| formula | space group | theory | remark | formation energy [eV per atom] | lab value |
|---|---|---|---|---|---|
| Cu2ZnPbS4 | I-42m | rSCAN | doubtful: it includes the strain energy of another functional's geometry | -0.48 | - |
| PbSn2Te2Se | C2 | MS-PBEl | doubtful: it includes the strain energy of another functional's geometry | -0.32 | - |
| LiZnSeCl | R3m | r2SCAN meta-GGA | - | -1.39 | - |
| ScPd2CuGa2 | P-3m1 | r2SCAN+D3(BJ) | - | -0.64 | - |
| CdZn5S5Se | P3m1 | r2SCAN+D3(BJ) | doubtful: it includes the strain energy of another functional's geometry | -0.94 | - |
| Hf2NbMo3 | R-3m | DFT-LDA | - | -0.12 | - |
| BaSrGa4 | F-43m | DFT (PBEsol) | - | -0.43 | - |
| AuGeAs | R3m | PET-MAD-S 1.6+D3(BJ) (machine-learned potential) | - | 0.00 | - |
| Hf2TaTi3N6 | R32 | WC | doubtful: it includes the strain energy of another functional's geometry | -1.99 | - |
| YZrAu2Ge2 | P3m1 | DFT (PBEsol) | - | -0.71 | - |
| Pt2AgGa2 | P-3m1 | r2SCAN meta-GGA | - | -0.43 | - |
| Hf6ScInN2 | Amm2 | DFT (PBEsol) | - | -0.83 | - |
| CuGaSeTe | I2_12_12_1 | r2SCAN+D4 | - | -0.42 | - |
| MgCd4SSe4 | R3m | r2SCAN+rVV10+SOC | doubtful: it includes the strain energy of another functional's geometry | -0.88 | - |
| AlB3PAs3 | Pm | AM05 | - | 0.04 | - |
| TaNbSSe3 | P3m1 | r2SCAN+D3(BJ) | - | -1.04 | - |
| LaHfN2 | R-3m | r2SCAN meta-GGA | - | -1.78 | - |
| AlPO4 | I-4 | r2SCAN meta-GGA | - | -2.92 | AlPO4 (phase not stated): formation enthalpy = -1733.8 kJ/mol (single crystal, 298 K) |
| Rb2CdZrO4 | I-4 | LAK | doubtful: it includes the strain energy of another functional's geometry | -2.36 | - |
| Ti2CuAg3 | P-6m2 | PET-OMAD-S (machine-learned potential) | - | 0.03 | - |
| TlBiS2 | R-3m | PET-OMat-S (machine-learned potential) | - | -0.42 | - |
| TiSn2Se6 | R-3 | r2SCAN+D3(BJ) | doubtful: it relaxed to a cell whose proportions differ from the given one's by over 8% | -0.66 | - |
| Sr3SiO | Imma | DFT-LDA | - | -1.67 | - |
| AgCuIn2Se3S | P1 | HSE06 hybrid DFT | - | -0.57 | - |